Simulation summary

1. hydroxylated anatase TiO2(001), with 4.7 terminal OH per nm², surface O atom (bonded to Ti, and to Si of the adsorbate; accepting an H bond from O; 0.1 Å above the adsorbate-free surface's top heavy atom) beside the adsorbed product of the step O-H* + SiH3(NiPr2) → O-SiH3* + HNiPr2, coverage 0.78 per nm²: r²SCAN+rVV10 (remark: the real surface's full reconstruction is left out; the product may have lower forms) d(O–Ti) 1.84 Å, interatomic distance of the O-Si bond (substrate to adsorbate) 1.66 Å, H···A distance as acceptor A in O–H···A 1.64 Å